Simulation summary

Within DFT-r2SCAN, an O atom (bonded to 1 In and 2 Zn; 2.93 Å from the defect) at interstitial H (charge -1; as H on metal; nearest metals Zn at 1.7 Å, Zn at 1.8 Å, Zn at 3.5 Å, Ga at 3.6 Å and In at 3.7 Å) in a-InGaZnO<sub>4</sub> (low density, 5.24 g/cc) (remark: such values missed their lab check; a learned potential made the glass; usually not the lowest form at this charge; includes a lasting rearrangement of the glass) is found to have a ¹⁷O C_Q of 3.44 MHz and an EFG asymmetry parameter η of 0.65. An O atom (bonded to 3 In and 1 Zn at 2.06 to 2.27 Å) in non-crystalline In–Ga–Zn oxide with [In]:[Ga]:[Zn] = 3:2:1 (pristine, quenched model 2) was studied in LAK on r2SCAN geometries (remark: such values missed their lab check; a learned potential made the glass), where its ¹⁷O C_Q equals 2.45 MHz. Within HSE06 on r2SCAN geometries, an O atom (bonded to 1 In, 1 Ga and 2 Zn; 3.73 Å from the defect) at an O vacancy holding two H (charge 0; as two H on metals; the missing O was bonded to 1 In and 3 Zn; nearest metals Zn at 1.8 Å, In at 2.1 Å, Zn at 2.1 Å, Zn at 2.6 Å and Zn at 3.5 Å) in non-crystalline In–Ga–Zn oxide with [In]:[Ga]:[Zn] = 1:1:2 (remark: such values missed their lab check; a learned potential made the glass) is found to have a ¹⁷O C_Q of 3.51 MHz. An O atom (bonded to 2 In and 1 Ga at 1.85 to 2.20 Å) in non-crystalline In–Ga–Zn oxide with [In]:[Ga]:[Zn] = 3:1:2 (pristine, quenched model 1) was studied in DFT-r2SCAN (remark: such values missed their lab check; a learned potential made the glass), where its ¹⁷O C_Q equals 4.34 MHz and its EFG asymmetry parameter η equals 0.66. An O atom (bonded to 1 Ga and 2 Zn; 3.71 Å from the defect) at interstitial H (charge +1; as a hydroxyl; nearest metals Ga at 2.5 Å, In at 2.6 Å, Zn at 2.7 Å, Ga at 2.9 Å and Ga at 3.3 Å) in amorphous In-Ga-Zn oxide (In:Ga:Zn = 1:3:2) was studied in HSE06 on r2SCAN geometries (remark: such values missed their lab check; a learned potential made the glass), where its ¹⁷O C_Q equals 5.26 MHz. Within LAK on r2SCAN geometries, an O atom (bonded to 1 In and 3 Zn; 2.85 Å from the defect) at an O vacancy (charge 0; the missing O was bonded to 4 Zn; nearest metals Zn at 1.5 Å, Zn at 1.8 Å, Zn at 2.0 Å, Zn at 2.4 Å and Zn at 3.2 Å) in amorphous In-Zn oxide (In:Zn = 1:5) (remark: such values missed their lab check; a learned potential made the glass) is found to have a ¹⁷O C_Q of 2.40 MHz. An O atom (bonded to 4 Zn at 1.94 to 2.07 Å) in amorphous In-Zn mixed oxide with a molar In-to-Zn ratio of 1:3 (pristine, quenched model 2) was studied in DFT-r2SCAN (remark: such values missed their lab check; a learned potential made the glass), where its ¹⁷O C_Q equals -3.55 MHz and its EFG asymmetry parameter η equals 0.28. An O atom (bonded to 1 Ga and 3 Zn; 3.40 Å from the defect) at interstitial H (charge +1; as a hydroxyl; nearest metals Zn at 2.4 Å, Zn at 2.4 Å, Zn at 2.6 Å, Zn at 2.8 Å and Zn at 2.8 Å) in amorphous Ga-Zn mixed oxide with a molar Ga-to-Zn ratio of 1:5 was studied in HSE06 on r2SCAN geometries (remark: such values missed their lab check; a learned potential made the glass; includes a lasting rearrangement of the glass), where its ¹⁷O C_Q equals 1.98 MHz. An O atom (bonded to 1 In and 2 Ga; 2.89 Å from the defect) at interstitial H (charge -1; as H on metal; nearest metals Ga at 1.8 Å, In at 1.8 Å, In at 2.9 Å, Ga at 3.0 Å and Ga at 3.3 Å) in amorphous In-Ga mixed oxide with a molar In-to-Ga ratio of 2:1 was studied in DFT-r2SCAN (remark: such values missed their lab check; a learned potential made the glass; usually not the lowest form at this charge), where its ¹⁷O C_Q equals 6.12 MHz and its EFG asymmetry parameter η equals 0.09. An O atom (bonded to 1 In, 1 Ga and 2 Zn; 2.62 Å from the defect) at interstitial H (charge -1; as H on metal; nearest metals Zn at 1.6 Å, Zn at 1.7 Å, Zn at 2.9 Å, Ga at 3.2 Å and In at 3.5 Å) in amorphous In-Ga-Zn oxide (In:Ga:Zn = 1:1:4) was studied in LAK on r2SCAN geometries (remark: such values missed their lab check; a learned potential made the glass; usually not the lowest form at this charge; includes a lasting rearrangement of the glass; the sign means little, as η is near 1), where its ¹⁷O C_Q equals -2.54 MHz. An O atom (bonded to 3 In and 1 Zn at 2.06 to 2.36 Å) in non-crystalline In–Ga–Zn oxide with [In]:[Ga]:[Zn] = 10:1:1 (pristine, quenched model 3) was studied in DFT-r2SCAN (remark: such values missed their lab check; a learned potential made the glass), where its ¹⁷O C_Q equals -2.39 MHz and its EFG asymmetry parameter η equals 0.65. Within DFT-r2SCAN, an O atom (bonded to 4 In; 3.00 Å from the defect) at an O vacancy (charge 0; the missing O was bonded to 4 In; nearest metals In at 1.8 Å, In at 2.0 Å, In at 2.6 Å, In at 3.0 Å and In at 3.7 Å) in In<sub>2</sub>O<sub>3</sub> (amorphous) (remark: such values missed their lab check; a learned potential made the glass; it may ionize in a larger cell) is found to have a ¹⁷O C_Q of 3.59 MHz and an EFG asymmetry parameter η of 0.53.